Simulation summary

Crystal  Symmetry  Method  Excess enthalpy over a mechanical mixture of Pmn21 Mg2InPN4 and Pmn21 Mg2InAsN4 [meV per atom]
Mg4In2AsPN8  Pm  vdW-DF-cx  4.484